Simulation summary

## Au6In2Ge (space group C2/m, no. 12)
HSE06 results
formation energy from the elements: -0.06 eV atom⁻¹

## Tl2PdF3Br (space group Amm2, no. 38)
LDA results
remark: doubtful: it includes the strain energy of another functional's geometry
formation energy from the elements: -1.42 eV atom⁻¹

## Ba2SnTiO6 (space group Fm-3m)
PBEsol results
formation energy from the elements: -2.77 eV atom⁻¹

## TaCu5 (space group P-62m, no. 189)
OFR2 results
formation energy from the elements: 0.09 eV atom⁻¹

## Mg2CdSn2S5 (space group R3m, no. 160)
r2SCAN results
formation energy from the elements: -0.93 eV atom⁻¹

## ScPd2Sb (space group P63/mmc, no. 194)
r2SCAN+SOC results
formation energy from the elements: -0.83 eV atom⁻¹

## ZrRhPdAg (space group Pmmm)
RPA@PBEsol results
remark: doubtful: it includes the strain energy of another functional's geometry
formation energy from the elements: -0.60 eV atom⁻¹

## Hf2Ir (space group I4/mcm, no. 140)
PBEsol results
formation energy from the elements: -0.71 eV atom⁻¹

## Ca2SnO4 (space group I4/mmm)
PBEsol results
formation energy from the elements: -2.43 eV atom⁻¹

## Mn5Co (space group Amm2)
r2SCAN+rVV10 results
formation energy from the elements: 0.37 eV atom⁻¹

## BeCdPb2As4 (space group I-4, no. 82)
PET-OMAD-S (machine-learned potential) results
formation energy from the elements: 0.07 eV atom⁻¹

## BaNbP2 (space group R-3m, no. 166)
SCAN+rVV10 results
formation energy from the elements: -0.91 eV atom⁻¹

## Mn2CoSi (space group I4/mmm, no. 139)
LDA results
formation energy from the elements: -0.36 eV atom⁻¹

## Cd3HfRh8 (space group P3m1)
r2SCAN+SOC results
formation energy from the elements: -0.24 eV atom⁻¹

## Y2TiAg6 (space group P6/mmm, no. 191)
r2SCAN results
remark: doubtful: it includes the strain energy of another functional's geometry
formation energy from the elements: -0.06 eV atom⁻¹

## Rh3AgCu4 (space group Cm, no. 8)
r2SCAN results
formation energy from the elements: 0.13 eV atom⁻¹

## ThRhAs (space group P-43m, no. 215)
TM results
formation energy from the elements: -0.44 eV atom⁻¹

## VWB4 (space group Pmmm, no. 47)
r2SCAN results
formation energy from the elements: -0.42 eV atom⁻¹

## YMnC (space group P42/mmc, no. 131)
LDA results
remark: not the ground state; doubtful: it includes the strain energy of another functional's geometry
formation energy from the elements: -0.06 eV atom⁻¹

## ordered GaP0.25As0.25Sb0.5 (space group I-42m, no. 121)
PBEsol results
formation energy from the elements: -0.20 eV atom⁻¹

## CuAgSiSSe2 (space group P21, no. 4)
LDA results
remark: doubtful: it includes the strain energy of another functional's geometry
formation energy from the elements: -0.28 eV atom⁻¹

## Ti3Rh6SnGe2 (space group Immm, no. 71)
r2SCAN+SOC results
remark: doubtful: it includes the strain energy of another functional's geometry
formation energy from the elements: -0.81 eV atom⁻¹

## Au2InSn4 (space group R-3m)
PET-OMAD-S (machine-learned potential) results
formation energy from the elements: -0.11 eV atom⁻¹

## RuCo2NiIrAl5 (space group Amm2, no. 38)
r2SCAN+rVV10 results
formation energy from the elements: -0.71 eV atom⁻¹

## Mo3ZrS7Te (space group Pm, no. 6)
rev-vdW-DF2 results
formation energy from the elements: -0.99 eV atom⁻¹

## Y8Se3 (space group R-3m, no. 166)
SevenNet-0 (machine-learned potential) results
formation energy from the elements: -0.93 eV atom⁻¹

## ordered Ti2Ga0.5Al0.5N (space group P-6m2, no. 187)
PBEsol results
formation energy from the elements: -1.33 eV atom⁻¹

## NaTaO2 (space group R3m, no. 160)
SevenNet-l3i5 (machine-learned potential) results
formation energy from the elements: -2.17 eV atom⁻¹

## TiCuPtAl (space group F-43m)
rev-vdW-DF2 results
remark: doubtful: it includes the strain energy of another functional's geometry
formation energy from the elements: -0.72 eV atom⁻¹

## Mg3La3IrPd2 (space group P-62m, no. 189)
HSE06 results
remark: doubtful: it includes the strain energy of another functional's geometry
formation energy from the elements: -0.72 eV atom⁻¹

## Fe2Co5Ni (space group I4/mmm, no. 139)
BEEF-vdW results
formation energy from the elements: -0.01 eV atom⁻¹

## MoCu8 (space group I4/mmm, no. 139)
PBEsol results
formation energy from the elements: 0.16 eV atom⁻¹